Formula, Symmetry, System, Functional, Result
InGa2Al3Sb6, "Pm, #6", "Zn dopant on a Ga site (Zn_Ga) (site 1 of 2), 1 in every 8 substituted", r2SCAN meta-GGA, length of lattice vector a 6.225 Å; length of lattice vector b 4.384 Å; cell length c 13.21 Å; average distance from the impurity site to the 4 nearest atoms 2.632 Å; relative variation of the volume per atom -0.224 %
AuAg4, -, "(001) film, about 10 Å thick ({100} on the underlying cubic axes), with Cu for the outermost Ag", HSE12+SOC, electron work function 3.94 eV
ScCoFeGe2, "I-4m2, #119", -, DFT (PBEsol), average DOS within approximately ±0.4 eV of the Fermi level 0.794 states/eV per atom
layered perovskite Sr2RuO4, I4/mmm, "Cl substituting for O (next to 1 Ru), 1 in 20", DFT (PBEsol), average DOS within approximately ±0.4 eV of the Fermi level 0.464 states/eV per atom